At the PBEsol level, Si: silicon with 2 N and 1 H added, in charge state +1, structure d906ce shows an energy referenced to the starting point of 0.78 eV.

According to PBEsol, GaAs: GaAs with 2 N and 1 O added, and 1 As removed, in charge state +1, structure 00de9a has an energy referenced to the starting point of -0.75 eV.

At the PBEsol level, Ru: the Ru(0001) surface with 1 Cl, 1 O and 2 H added, structure fbd0fd shows an energy referenced to the starting point of -0.12 eV.

According to PBEsol, SiC: 4H-SiC with 1 Al and 2 C added, and 2 Si removed, in charge state −1, structure 0d3032 has an energy referenced to the starting point of -4.34 eV.

At the r2SCAN level, HfO2: the (−111) surface of monoclinic HfO2 with 2 F and 1 H added, structure a30c7d shows an energy referenced to the starting point of -2.22 eV.

At the r2SCAN level, AlN: AlN with 1 C, 2 Sc and 1 H added, and 2 Al and 1 N removed, in charge state +1, structure 21eed2 shows an energy referenced to the starting point of -0.18 eV.

At the PBEsol level, Al2O3: α-Al2O3 with 4 N added and 2 O removed, in charge state −2, structure 3777f7 shows an energy referenced to the starting point of -0.23 eV.

At the PBEsol level, GaN: the GaN(10−10) surface with 2 N and 4 H added, structure f0ac80 shows an energy referenced to the starting point of -7.50 eV.

According to PBEsol, MoS2: monolayer MoS2 with 1 Mo, 1 N and 2 O added, and 2 S removed, structure 824c5c has an energy referenced to the starting point of 1.70 eV.

At the r2SCAN level, Ge: germanium with 1 As added and 2 Ge removed, in charge state +1, structure 04aa50 shows an energy referenced to the starting point of -0.55 eV.

At the r2SCAN level, InSe: monolayer InSe with 2 O and 1 H added, and 1 In and 1 Se removed, structure 22c8c3 shows an energy referenced to the starting point of -3.44 eV.

According to PBEsol, SiO2: α-quartz with 1 Al, 1 C and 3 H added, and 2 Si removed, in charge state −1, structure c7435b has an energy referenced to the starting point of -0.09 eV.